formula; space group; case; method; result; measured
In1 Sc4 Se6; Cmcm; -; isotropic Eliashberg theory in r2SCAN; superconducting critical temperature Tc from the isotropic Eliashberg equations 0.0 K; -
AlTi3N4; Pm-3m; -; isotropic Eliashberg theory in r2SCAN; superconducting critical temperature Tc from the isotropic Eliashberg equations 9.7 K; -
Mo6 N4 Nb1; C2/m; -; isotropic Eliashberg theory in r2SCAN; superconducting critical temperature Tc from the isotropic Eliashberg equations 7.4 K; -
C1 Nb2 Si1; P6₃/mmc; spin-orbit: if heavy; isotropic Eliashberg theory in r2SCAN; superconducting critical temperature Tc from the isotropic Eliashberg equations 0.2 K; -
In1 Pb2; P-3m1; spin-orbit: if heavy; Eliashberg theory (on r2SCAN's linear response, with PBEsol's spin-orbit correction); "superconducting critical temperature Tc from the isotropic Eliashberg equations 8.1 K; anisotropic Eliashberg Tc with the r2SCAN functional (incl. SOC correction, if any) 8.2 K; electron-phonon interaction constant λ 2.46; logarithmic average phonon frequency ω_log in r2SCAN, including any spin-orbit correction 3.7 meV; r2SCAN electronic specific heat coefficient γ, including any spin-orbit correction 12.64 mJ/(mol K²); clean-limit λL (r2SCAN, SOC-corrected where applicable) 49 nm"; -
SiTe2; R-3m; spin-orbit: if heavy; Eliashberg theory (on r2SCAN's linear response, with PBEsol's spin-orbit correction); "superconducting critical temperature Tc from the isotropic Eliashberg equations 5.2 K; anisotropic Eliashberg Tc with the r2SCAN functional (incl. SOC correction, if any) 5.8 K; electron-phonon interaction constant λ 0.93; logarithmic average phonon frequency ω_log in r2SCAN, including any spin-orbit correction 9.3 meV; r2SCAN electronic specific heat coefficient γ, including any spin-orbit correction 7.37 mJ/(mol K²); clean-limit λL (r2SCAN, SOC-corrected where applicable) 85 nm"; -
Bi3 Na1; Pm-3m; -; isotropic Eliashberg theory in PBEsol; superconducting critical temperature Tc from the isotropic Eliashberg equations 7.0 K; -
Cd1 O1 Zr3; Cmcm; spin-orbit: if heavy; isotropic Eliashberg theory in r2SCAN; superconducting critical temperature Tc from the isotropic Eliashberg equations 0.4 K; -
N4 Nb1 Ti3; P3m1; -; isotropic Eliashberg theory in r2SCAN; superconducting critical temperature Tc from the isotropic Eliashberg equations 8.8 K; -
Ti5ON4; I4/m; -; isotropic Eliashberg theory in PBEsol; superconducting critical temperature Tc from the isotropic Eliashberg equations 7.5 K; -
Al4 Si1; I4/m; -; isotropic Eliashberg theory in r2SCAN; superconducting critical temperature Tc from the isotropic Eliashberg equations 5.4 K; Al0.8Si0.2 (alloy, Fm-3m): superconducting temperature = 11 K (approximate value and composition, metastable, high-pressure synthesized)
PaTcGe; Pnma; -; isotropic Eliashberg theory in PBEsol; superconducting critical temperature Tc from the isotropic Eliashberg equations 0.2 K; -